{"compound": "B32 LiAl", "system": "-2% biaxial strain in the (001) plane", "method": "PET-OMat-S (machine-learned potential)", "strain energy [meV per atom]": 2.621, "mean in-plane stress (negative in compression) [GPa]": -1.267}
{"compound": "YAlN2", "space_group": "P3m1", "system": "+2% biaxial strain in the (0001) plane, other dimensions held", "method": "DFT-PBEsol", "strain energy [meV per atom]": 9.825, "mean in-plane stress (negative in compression) [GPa]": 5.438}
{"compound": "rutile SnO2", "system": "-2.4% biaxial strain in the (001) plane, other dimensions held", "method": "rigid-ion Morse (force field)", "strain energy [meV per atom]": 22.52, "mean in-plane stress (negative in compression) [GPa]": -13.34}
{"compound": "zinc-blende AlP", "system": "+1% biaxial strain in the (001) plane, other dimensions held", "method": "PET-OMat-S (machine-learned potential)", "strain energy [meV per atom]": 2.367, "mean in-plane stress (negative in compression) [GPa]": 1.784}
{"compound": "α-quartz SiO2", "space_group": "P3121", "system": "-0.5% biaxial strain in the (0001) plane", "method": "DFT-PBEsol", "strain energy [meV per atom]": 0.322, "mean in-plane stress (negative in compression) [GPa]": -0.421}
{"compound": "Mg2GeO4", "space_group": "Fd-3m", "system": "+0.75% biaxial strain in the (001) plane", "method": "rigid-ion Morse (force field)", "strain energy [meV per atom]": 0.917, "mean in-plane stress (negative in compression) [GPa]": 1.865}
{"compound": "rock-salt NbC", "space_group": "Fm-3m", "system": "+3% biaxial strain in the (001) plane", "method": "MEAM (force field)", "strain energy [meV per atom]": 34.57, "mean in-plane stress (negative in compression) [GPa]": 14.60}
{"compound": "zinc-blende InP", "system": "+1.5% biaxial strain in the (111) plane", "method": "GFN1-xTB (tight binding)", "strain energy [meV per atom]": 4.461, "mean in-plane stress (negative in compression) [GPa]": 1.770}